{"compound": "a-InGaZnO (In:Ga:Zn = 2:1:3)", "system": "In atom (bonded to 5 O; 2.60 Å from the defect) at two interstitial H from a split H2 (charge 0; as one H on metal and a hydroxyl; the metals nearest to either H are Zn at 1.7 Å, Zn at 1.8 Å, Zn at 2.2 Å, In at 2.6 Å and In at 2.8 Å)", "method": "LAK on r²SCAN geometries", "remark": "such values missed their lab check, which had only other elements; a learned potential made the glass", "¹¹⁵In NQCC (C_Q) [MHz]": -208}
{"compound": "Sb on 1L 1T-SnS2 (one adsorbed atom)", "method": "transition-state theory on r²SCAN+rVV10", "remark": "this method missed its lab check on barriers; may depend on the cell and k-mesh", "adatom hop rate per path along the easy diffusion direction at 25 °C [s⁻¹]": 3.7e+09, "adatom hop rate per path along the easy diffusion direction at 100 °C [s⁻¹]": 1.8e+10, "adatom hop rate per path along the easy diffusion direction at 250 °C [s⁻¹]": 1.1e+11, "adatom hop rate per path along the easy diffusion direction at 400 °C [s⁻¹]": 2.9e+11}
{"compound": "clean Mo(110)", "system": "O atom (bonded to C and Hf, and to Mo of the surface; one of 3 alike) of intact adsorbed Hf(OEt)4, adsorption density 0.65 nm⁻²", "method": "r²SCAN+rVV10", "O-C bond distance [angstrom]": 1.43, "O-Hf bond distance [angstrom]": 2.12, "r(O_ads–Mo_surf) [angstrom]": 2.11, "z coordinate relative to the highest non-hydrogen atom of the slab without adsorbate [angstrom]": 2.3}
{"compound": "bare a-Al2O3", "system": "recoil ejection of O from the surface, PKA: O with 3 O–Al bonds to the surface, depth from topmost atom: 0.71 Å, E_PKA = 12.44 eV, direction: outward normal, cell: 1.11 nm², temperature: 0 K, one trajectory", "method": "r²SCAN molecular dynamics", "remark": "a learned potential made the glass", "maximum attractive force on the departing O atom [eV/Å]": 6.27, "O height change z − z0 at the peak restoring force [angstrom]": 1.07, "exit angle relative to the surface normal as the oxygen breaks free [deg]": 29, "kinetic energy of the outgoing oxygen atom transverse to the surface normal as it comes free [eV]": 0.39, "Ek(slab) when the O gets clear of the surface [eV]": 1.20, "max. displacement in the slab as the O gets clear [angstrom]": 0.83}
{"compound": "adsorbed CH3CH on Rh(100)", "method": "r²SCAN+rVV10//rev-vdW-DF2", "remark": "the same calculation in rev-vdW-DF2 missed its lab check", "formation energy relative to CH4(g) and H2(g) [eV]": 1.01}
{"compound": "shorted capacitor of polar (Pca21) Hf0.5Zr0.5O2 (001) on Ti-ended TiN(111) and under Mo(110)", "system": "8 cation planes thick, ordered alloy, rock-salt TiN and bcc Mo strained to fit the film, abrupt single-domain model, polarization counted from cubic fluorite, at the top electrode", "method": "PBEsol with a finer k-mesh on r²SCAN+rVV10 geometries", "remark": "the same calculation in r2SCAN+rVV10 missed its lab check; includes any change in the interface's bonding", "electron barrier change ΔΦn upon polarization switching (away from the electrode minus toward it) [eV]": -0.13}
{"compound": "amorphous In-Ga oxide (In:Ga = 2:1)", "system": "O atom (bonded to 3 In and 1 Ga; 2.78 Å from the defect) at an O vacancy with one H 4.4 Å away (charge +1; as H on metal; the missing O was bonded to 1 In and 2 Ga; the metals nearest to the vacant site are Ga at 2.1 Å, Ga at 2.5 Å, In at 2.7 Å, In at 3.1 Å and Ga at 3.2 Å)", "method": "LAK on r²SCAN geometries", "remark": "such values missed their lab check; a learned potential made the glass", "¹⁷O NMR quadrupolar coupling parameter C_Q [MHz]": 2.47}
{"compound": "(100)-oriented aluminum with 12.6 × 10¹⁴ fluorine atoms/cm² added to its bare surface", "system": "recoil ejection of Al from the surface, kick along the outward normal to the Al atom, which has 6 Al-F and 2 Al-Al bonds to the surface and lies 1.16 Å below the highest atom, 1.27 nm² cell at 0 K, one trajectory after a recoil of 13.11 eV", "method": "r²SCAN molecular dynamics", "kinetic energy of Al along the surface normal at t = 5.74 fs [eV]": 10.43, "kinetic energy of Al along the surface normal at t = 12.86 fs [eV]": 5.57, "kinetic energy of Al along the surface normal at t = 20.32 fs [eV]": 4.56, "kinetic energy of Al along the surface normal at t = 30.25 fs [eV]": 3.70, "kinetic energy of Al along the surface normal at t = 40.91 fs [eV]": 3.41, "kinetic energy of Al along the surface normal at t = 50.21 fs [eV]": 3.07}
{"compound": "monoclinic HfO2", "space_group": "P21/c, No. 14", "system": "In_Hf-Ti_Hf complex, charge 0, spin 1/2, about C1 symmetry, nucleus: Ti with 7 O at 1.89 to 2.27 Å, part of the defect, 2.05 Å from the atom with the most spin", "method": "DD-PBE0 on HSE06 geometries", "remark": "not checked against measurements; a lower, rearranged state exists", "nuclear quadrupole coupling constant CQ of ⁴⁷Ti [MHz]": 11.6}
{"compound": "WO3 glass", "system": "reaction W-O + HBr → W-Br + H-O of one molecule with one W-O bond, for one 2.02 Å W–O bond chosen for its low-energy transition state, attacked W coordinated by 5 O, leaving O by 2 W, W–O–W angle 145°", "method": "r²SCAN+rVV10", "remark": "this method missed its lab check on reaction energies; a learned potential made the glass; other bonds change too; its cells are open ones, with large voids; the search is unsure in glasses with a metal; the molecule splits at another bond first; the attacked bond doesn't fully break", "Gibbs free energy of reaction at 25 °C with each gas at 1 bar [eV]": -0.26, "Gibbs free energy of reaction at 400 °C with each gas at 1 bar [eV]": 0.32, "Gibbs free energy of reaction at 900 °C with each gas at 1 bar [eV]": 1.06}
{"compound": "Hf0.5Zr0.5O2 in the orthorhombic Pbcn structure with 6.25% Ba and 12.5% Ta substitution on the cation sublattice", "system": "stress-free, Hf13Zr13Ta4Ba2O64 SQS supercell, one configuration", "method": "r²SCAN+rVV10", "remark": "not checked against measurements", "shortest pseudocubic lattice parameter [angstrom]": 4.963, "intermediate pseudocubic lattice constant [angstrom]": 5.236, "longest pseudocubic lattice parameter [angstrom]": 5.662}
{"compound": "Si0.5Ge0.5(100):OH,H with OH bonded to each dimer Si and H to each dimer Ge, on alternate sides of the row", "system": "reaction O-H* + ZnEt2 → O-ZnEt* + C2H6 (first ligand exchange), lateral cell area of 1.22 nm²", "method": "r²SCAN+rVV10", "remark": "this method missed its lab check on barriers; one random arrangement of the alloy", "surface reaction barrier from the adsorbed reactant, E_act [eV]": 0.81, "relative energy of the transition state (zero = separated reactants) [eV]": -0.03, "reverse activation energy from the adsorbed products [eV]": 1.69, "ΔE‡_overall, largest rise from any state to a subsequent one, desorption step included [eV]": 0.81}